formula  space group  theory  result
Sn₃Pt₂Mg  P-4m2  r2SCAN  V/N 21.6 Å3/atom
BaLaCuTe3  Pnma  r2SCAN  density 6.20 g/cm^3; ΔE vs. competing phases 9 meV/atom; energy of cohesion 4.31 eV atom⁻¹